| compound | case | theory | remark | result |
|---|---|---|---|---|
| T-phase (P42/nmc) HfO2 (100) film with 6 layers of metal ions and vacuum on both sides | indexing cell: 3.6 × 3.6 × 5.2 Å, adsorbates: none | LDA on r2SCAN+rVV10 geometries | not checked against measurements; the film left that phase as it relaxed, and what it became depends on the search | excess energy per surface area (mean of both faces, relative to the crystal) 1.451 J/m²; energy relative to the bulk monoclinic (P21/c) phase 669.4 meV per cation; magnitude of the difference between its faces' vacuum levels 0.00 eV |
| Pca2_1 Hf0.5Zr0.5O2 (101) slab in vacuum (8 cation layers) | in-plane cell relaxed, areas from the as-cut cell, no adsorbates, polar axis along [001], Hf and Zr on alternating planes, faces identified by the as-cut polarization | one-shot HSE06 on r2SCAN+rVV10 orbitals and geometries | not checked against measurements; the film left that phase as it relaxed, and what it became depends on the search | excess energy per surface area (mean of both faces, relative to the crystal) 1.051 J/m²; energy relative to the bulk monoclinic (P21/c) phase 367.8 meV per cation |
| Pca2_1 ZrO2 (001) slab in vacuum (6 cation layers) | c as polar axis, F⁻ addition and O → F exchange on the (+) and (−) surfaces respectively, 2 each per 27 Å² cell, surface polarity as cut | one-shot HSE06 on r2SCAN+rVV10 orbitals and geometries | not checked against measurements; the film left that phase as it relaxed, and what it became depends on the search | excess energy per surface area (mean of both faces, relative to the crystal and free HF and H2O at 0 K) -0.304 J/m²; energy relative to the bulk monoclinic (P21/c) phase and free HF and H2O at 0 K -22.0 meV per cation |